DFT results

## antiperovskite Fe3NPd
PBEsol results
lattice parameter along the a axis: 3.799 Å
ρ_calc: 8.719 g/cc
mean nearest-neighbour (NN) spacing: 2.057 Å
min. Fe–1NN distance: 1.900 Å
maximum first-shell bond length around iron: 1.900 Å
measured: a = 3.866 Å (perovskite-like, M on 1a corner site)

## PbSi2 (C2/m), under biaxial strain of -1.6% in the (001) plane
PBE results
lattice parameter along the a axis: 13.65 Å
cell length b: 4.125 Å
c-axis length: 6.105 Å
ρ_calc: 5.607 g/cc
mean nearest-neighbour (NN) spacing: 2.452 Å
min. Pb–1NN distance: 2.670 Å

## PdAgCu2 (P4/mmm), +1.5% biaxial strain in the (001) plane
PBEsol results
lattice parameter along the a axis: 3.993 Å
c-axis length: 3.397 Å
ρ_calc: 10.47 g/cc
mean nearest-neighbour (NN) spacing: 2.621 Å
min. Cu–1NN distance: 2.621 Å
maximum first-shell bond length around copper: 2.823 Å

## Ge4Ru3Si (P3m1), under biaxial strain of -2.25% in the (0001) plane
r²SCAN results
lattice parameter along the a axis: 3.810 Å
c-axis length: 10.98 Å
ρ_calc: 7.480 g/cc
mean nearest-neighbour (NN) spacing: 2.407 Å
min. Si–1NN distance: 2.363 Å
maximum first-shell bond length around silicon: 2.570 Å